First-principles data

compound & case & method & remark & shortest bond length In-O [Å] & longest bond length In-O [Å] & bond length In-Cl (to the adsorbate) [Å] \\
\hline
a-InGaZnO4 with OH coverage of 6.9 nm⁻² & surface In atom (bonded to 4 O, and to Cl of the adsorbate; 1.3 Å below the adsorbate-free surface's top heavy atom) beside reacted HCl (split into Cl (on In) and H (on O)), adsorbate coverage of 0.86 per nm² & r2SCAN+rVV10 & one small patch, and a learned potential made the glass; the surface is metastable, as it has a lower form; other products may be lower & 2.03 & 2.22 & 2.46 \\